Simulation summary

We ran PBEsol on VNi₂Si₃ [#115] and found that its elastic constant C33 is 269.5 GPa, its elastic constant C44 is 66.17 GPa, its Poisson's ratio (Hill average) is 0.318, its longitudinal speed of sound in a polycrystal is 7.071 km/s, its transverse speed of sound in a polycrystal is 3.651 km/s and its elastic Debye temperature is 515.7 K.
We ran HSE06 on NbMo4 [R-3m] and found that its elastic constant C33 is 404.5 GPa, its elastic constant C44 is 147.0 GPa, its Poisson's ratio (Hill average) is 0.300, its longitudinal speed of sound in a polycrystal is 6.583 km/s, its transverse speed of sound in a polycrystal is 3.515 km/s and its elastic Debye temperature is 465.9 K. Experimentally, Nb0.2Mo0.8 (alloy, bcc, Im-3m) has a Debye temperature of 461 K (calorimetric).
When WNi₃Zn₂ [#123] is calculated with PBEsol, the elastic constant C33 is 239.4 GPa, the elastic constant C44 is 137.2 GPa, the Poisson's ratio (Hill average) is 0.298, the longitudinal speed of sound in a polycrystal is 5.361 km/s, the transverse speed of sound in a polycrystal is 2.873 km/s and the elastic Debye temperature is 417.6 K.
When Mg₂Zn₄S₅Te [#143] is calculated with PBEsol, the elastic constant C33 is 106.2 GPa, the elastic constant C44 is 20.99 GPa, the Poisson's ratio (Hill average) is 0.332, the longitudinal speed of sound in a polycrystal is 5.042 km/s, the transverse speed of sound in a polycrystal is 2.527 km/s and the elastic Debye temperature is 303.0 K.
When LiCa₂NTe [#123] is calculated with PBEsol, the elastic constant C33 is 92.76 GPa, the elastic constant C44 is 48.71 GPa, the Poisson's ratio (Hill average) is 0.187, the longitudinal speed of sound in a polycrystal is 5.597 km/s, the transverse speed of sound in a polycrystal is 3.474 km/s and the elastic Debye temperature is 421.9 K.
We ran PBEsol on Co2Sn3 [P-3m1] and found that its elastic constant C33 is 203.9 GPa, its elastic constant C44 is 61.71 GPa, its Poisson's ratio (Hill average) is 0.342, its longitudinal speed of sound in a polycrystal is 4.436 km/s, its transverse speed of sound in a polycrystal is 2.175 km/s and its elastic Debye temperature is 281.1 K.
When Au2HgPbTe4 [I-42m] is calculated with PBEsol, the elastic constant C33 is 54.95 GPa, the elastic constant C44 is 16.23 GPa, the Poisson's ratio (Hill average) is 0.392, the longitudinal speed of sound in a polycrystal is 2.790 km/s, the transverse speed of sound in a polycrystal is 1.178 km/s and the elastic Debye temperature is 123.2 K.
When Pt₅Se₆Te₄ [#156] is calculated with rVV10, the elastic constant C33 is 53.12 GPa, the elastic constant C44 is 28.95 GPa and the Poisson's ratio (Hill average) is 0.274.
We ran HSE06 on MgSc₂B₆ [#191] and found that its elastic constant C33 is 401.1 GPa, its elastic constant C44 is 153.5 GPa, its Poisson's ratio (Hill average) is 0.116, its longitudinal speed of sound in a polycrystal is 11.45 km/s, its transverse speed of sound in a polycrystal is 7.544 km/s and its elastic Debye temperature is 1148 K.
We ran rVV10 on Hf2TiS2Se4 [P-3m1] and found that its elastic constant C33 is 44.29 GPa, its elastic constant C44 is 11.35 GPa and its Poisson's ratio (Hill average) is 0.242.
We ran PBEsol on Zr₄HfRu [#123] and found that its elastic constant C33 is 147.3 GPa, its elastic constant C44 is 65.64 GPa, its Drude plasma energy (mean over directions) is 4.521 eV, its Drude plasma energy (in the basal plane) is 5.223 eV, its Drude plasma energy (along c) is 2.600 eV and its resistivity times mean free path, ρλ (mean over directions) is 10.28 10⁻¹⁶ Ω m².
When Pd3Se2 [R32] is calculated with PBEsol, the elastic constant C33 is 162.8 GPa, the elastic constant C44 is 36.61 GPa, the Poisson's ratio (Hill average) is 0.354, the longitudinal speed of sound in a polycrystal is 4.236 km/s, the transverse speed of sound in a polycrystal is 2.015 km/s and the elastic Debye temperature is 255.9 K.
We ran PBEsol on TaCo₄Al₅ [#123] and found that its elastic constant C33 is 270.4 GPa, its elastic constant C44 is 146.3 GPa, its Poisson's ratio (Hill average) is 0.246, its longitudinal speed of sound in a polycrystal is 6.719 km/s, its transverse speed of sound in a polycrystal is 3.901 km/s and its elastic Debye temperature is 559.2 K.
We ran PBEsol on LaBiO₂Cl₂ [#99] and found that its elastic constant C33 is 88.76 GPa, its elastic constant C44 is 25.89 GPa, its Poisson's ratio (Hill average) is 0.305, its longitudinal speed of sound in a polycrystal is 4.211 km/s, its transverse speed of sound in a polycrystal is 2.232 km/s and its elastic Debye temperature is 280.3 K.
We ran PBEsol on Rh2Cu3 [R-3m] and found that its elastic constant C33 is 347.6 GPa, its elastic constant C44 is 76.35 GPa, its Poisson's ratio (Hill average) is 0.306, its longitudinal speed of sound in a polycrystal is 5.620 km/s, its transverse speed of sound in a polycrystal is 2.972 km/s and its elastic Debye temperature is 427.3 K.
When Pd₂Au₂Zn [#139] is calculated with PBEsol, the elastic constant C33 is 204.7 GPa, the elastic constant C44 is 74.16 GPa, the Poisson's ratio (Hill average) is 0.379, the longitudinal speed of sound in a polycrystal is 4.032 km/s, the transverse speed of sound in a polycrystal is 1.778 km/s and the elastic Debye temperature is 241.4 K.
We ran PBEsol on ZnSnSe₃ [#148] and found that its elastic constant C33 is 22.71 GPa, its elastic constant C44 is 4.56 GPa and its Poisson's ratio (Hill average) is 0.306.
We ran PBEsol on Ca₄GeAs [#123] and found that its elastic constant C33 is 89.55 GPa, its elastic constant C44 is 18.40 GPa, its Drude plasma energy (mean over directions) is 2.526 eV, its Drude plasma energy (in the basal plane) is 2.425 eV, its Drude plasma energy (along c) is 2.717 eV and its resistivity times mean free path, ρλ (mean over directions) is 30.01 10⁻¹⁶ Ω m².
We ran r2SCAN on Ba₂Sc₂P₂N [#139] (remark: doubtful: it relaxed to a cell whose proportions differ from the given one's by over 8%) and found that its elastic constant C33 is 14.52 GPa, its elastic constant C44 is 3.39 GPa, its Poisson's ratio (Hill average) is 0.226, its longitudinal speed of sound in a polycrystal is 3.788 km/s, its transverse speed of sound in a polycrystal is 2.254 km/s and its elastic Debye temperature is 242.6 K.
We ran HSE06 on Sr₂CoAuC [#123] and found that its elastic constant C33 is 267.7 GPa, its elastic constant C44 is 14.81 GPa, its Poisson's ratio (Hill average) is 0.287, its longitudinal speed of sound in a polycrystal is 4.024 km/s, its transverse speed of sound in a polycrystal is 2.200 km/s and its elastic Debye temperature is 261.9 K.
We ran PBEsol on V₂RuNiSn₂ [#122] and found that its elastic constant C33 is 237.3 GPa, its elastic constant C44 is 47.60 GPa, its Poisson's ratio (Hill average) is 0.352, its longitudinal speed of sound in a polycrystal is 5.293 km/s, its transverse speed of sound in a polycrystal is 2.529 km/s and its elastic Debye temperature is 329.4 K.
We ran PBEsol on Cs₃RbTeHI [#107] and found that its elastic constant C33 is 22.59 GPa, its elastic constant C44 is 4.02 GPa, its highest zone-centre vibration of the computed cell is 627.6 cm⁻¹, its energy of mixing from Cs4TeHI and Rb4TeHI in the I4mm structure is 15.83 meV/atom, its Poisson's ratio (Hill average) is 0.297 and its longitudinal speed of sound in a polycrystal is 2.112 km/s.
When Sc₂HfN₂ [#166] is calculated with rVV10, the elastic constant C33 is 265.8 GPa, the elastic constant C44 is 13.19 GPa and the Poisson's ratio (Hill average) is 0.343.
When Ag2ZnPbTe4 [I-4] is calculated with LDA, the elastic constant C33 is 60.29 GPa, the elastic constant C44 is 20.39 GPa, the Poisson's ratio (Hill average) is 0.363, the longitudinal speed of sound in a polycrystal is 3.224 km/s, the transverse speed of sound in a polycrystal is 1.494 km/s and the elastic Debye temperature is 159.1 K.